Calculated properties

DFT (PBEsol) run on S8SnTiWZr in P-1, no. 2 (remark: doubtful: the cell and its end members may not have kept one structure) finished: energy relative to the composition-weighted average of WTiSn2S8 and WTiZr2S8 in their C2/m forms = -1.217 meV atom⁻¹